* ErAu2 [I4/mmm]: PET-OMat (a learned potential that was trained on PBE), at its own relaxed structure and not DFT's formation enthalpy -0.90 eV per atom
* rock-salt NaBr [Fm-3m]: r²SCAN0 highest zone-center phonon frequency with LO-TO splitting 209 cm^-1, longitudinal optical phonon frequency at the Γ point 209 cm^-1 [measured: zone-centre LO phonon = 209 cm⁻¹ (infrared reflectivity oscillator fit)]